cesium titanium tin telluride (Cs12TiSn3Te12) in P1, #1
functional: HSEsol
magnetic moment: 0.00 μB per atom

sodium manganese telluride (NaMnTe2) in P-3m1, #164
functional: DFT-r2SCAN
volume: 27.1 Å³ per atom

cadmium beryllium telluride (CdBeTe2) in P41212, #92
functional: DFT-HSE06
complexity factor of the holes in HSE06: 0.8
hole mass in HSE06, in the lightest direction: 0.51 mₑ
hole mass in HSE06, in the heaviest direction: 0.87 mₑ
least vertical distance from the holes' band to the next, near its edge, in HSE06: 0.08 eV
assured complexity factor of the holes in HSE06: 0.8
assured density-of-states mass of the holes in HSE06: 0.53 mₑ

lanthanum iridium tantalum oxide (La2IrTa3O12) in P-1, #2, (0 1 0) face
functional: DFT-r2SCAN
ionization energy: 4.97 eV

ZnZrP2O8 in I-4m2, #119
functional: r²SCAN+U, scaled to measurement
energy of Mn²⁺'s emission from r2SCAN+U: 2.41 eV

Ac6AsS5 in P-3m1, #164
functional: DFT-r2SCAN
magnetic moment: 0.00 μB per atom

LiTiPt2 intermetallic in Fm-3m, #225, (3 3 1) face
functional: DFT-r2SCAN
surface energy: 1.54 J/m²

ZrZnIn intermetallic in P63/mmc, #194, (10-10) face, slab: large
functional: RPBE
adsorption energy of H by RPBE: -0.72 eV
adsorption energy of CO by RPBE: -1.52 eV
adsorption energy of H less that of CO by RPBE: 0.80 eV